SevenNet-l3i5 (machine-learned potential) gives ordered Ta$_{0.5}$Nb$_{0.5}$Co$_{3}$ in P4/mmm (remark: without LO-TO splitting) a highest zone-center phonon frequency of 269 cm⁻¹.
PBEsol gives KLaRu2O6 in Amm2 (+3% biaxial strain in the (001) plane) (remark: without LO-TO splitting) a highest zone-center phonon frequency of 682 cm⁻¹.